Calculated properties

CoNi2RhAl4 (Fmm2) by PBE (remark: doubtful: it includes the strain energy of another functional's geometry) -> formation energy -0.7 eV per atom